Computed values

Q: What does r2SCAN give for TiN (Fm-3m) (in uniaxial strain normal to (111), lateral lattice held)?
A: The Ti-N bond length (most elongated bond of this type) under a tensile strain of 0% is 2.116 Å, the Ti-N bond length (most elongated bond of this type) under a tensile strain of 1.2% is 2.124 Å, the Ti-N bond length (most elongated bond of this type) under a tensile strain of 3% is 2.137 Å, the Ti-N bond length (most elongated bond of this type) under a tensile strain of 6% is 2.159 Å, the Ti-N bond length (most elongated bond of this type) under a tensile strain of 9% is 2.181 Å and the Ti-N bond length (most elongated bond of this type) under a tensile strain of 12% is 2.204 Å.